O-deficient site (V_O) with added H close to the a-HfO2/a-In3GaZn2O8 interface, distance from interface 1 into the amorphous In3GaZn2O8: 0.5 Å by TASK (remark: one site in one model; the passivant doesn't stay bonded at the defect; the same calculation in HSE06 missed its lab check) -> transition level above valence band of amorphous In3GaZn2O8 (+3/+1) 0.81 eV